1. wurtzite AlN, Ti_Al-Ge_Al, charge +1, spin 1/2, about Cs symmetry, nucleus: Al with 4 N at 1.87 to 1.90 Å, 2.97 Å from the atom with the most spin, mean of 2 alike: r2SCAN on HSE06 geometries ²⁷Al quadrupolar coupling constant 3.46 MHz, Voronoi atomic spin population ρ 0.003 electrons